DFT results

orthorhombic NaLiCdSiO4 [Pmm2, no. 25] was studied in PBE0@PBE, where its calculated electronic band gap equals 2.62 eV.
Within DFT (PBE), a neutral interstitial copper atom in orthorhombic SiO2 [Pna2_1, no. 33] (24-atom cell, Si-rich) is found to have an energy of formation of 3.96 eV.
trigonal Ga2AlNP2 [P3m1, no. 156] was studied in DFT (PBEsol), where its ΔHf equals -0.30 eV per atom.
The (100) surface plane of D022 TaAl3 (3.9 Å film) was studied in DFT (PBE), where its ⟨dNN⟩ equals 2.684 Å, its film thickness (nucleus to nucleus) equals 1.904 Å and its minimum nearest-neighbour distance equals 2.656 Å.